DFT results

Within r²SCAN, interstitial Li (Li_{i}) in Ruddlesden–Popper Zr2Ba3O7 is found to have a volume that one added Li atom takes up of 7.6 Å³ and a change of the cell's net moment with one Li atom added of 0.00 μB.

Interstitial Li (Li_{i}) in Zn2Cd2Te3Se [C2, no. 5] was studied in r²SCAN+rVV10, where its volume that one added Li atom takes up equals 19.1 Å³ and its change of the cell's net moment with one Li atom added equals 0.00 μB.